crystal & symmetry & case & method & calculated band gap [eV] \\
\hline
Nb$_{2}$Ta$_{4}$Mo$_{3}$ & P-3m1, trigonal & - & PBEsol & 0.00 \\
IrSiSe & P2$_{1}$/c, monoclinic & at the lattice parameters of IrSiTe & r²SCAN & 0.96 \\
SnPbGe$_{2}$ & Pmc2$_{1}$, orthorhombic & (001) in-plane biaxial strain of +0.8% & r²SCAN+rVV10 & 0.00 \\
MgCd$_{2}$BeS$_{4}$ & Pm, monoclinic & - & r²SCAN & 2.47 \\
Ba2SeTe & R-3m & on the lattice of Pb2SeTe & HSE06 & 1.72 \\
ordered GeS$_{0.5}$Se$_{1.5}$ & Cm, monoclinic & - & HSE06+D3(BJ) & 1.93 \\
TaRhRu$_{2}$ & I-4m2, tetragonal & - & HSE06 & 0.00 \\
ordered AgCl$_{0.75}$Br$_{0.25}$ & Pm-3m, cubic & - & r²SCAN+D3(BJ)-ATM & 1.24 \\
SiBr$_{4}$ & I-42m, tetragonal & - & DD-RSH-CAM & 7.61 \\
La$_{5}$Ag & P4/mmm, tetragonal & - & HSE12s & 0.00 \\
InBPSb & R3m, rhombohedral & - & PBEsol & 0.00 \\
Li$_{2}$TlSb & Fm-3m, cubic & - & HSE06 & 0.36 \\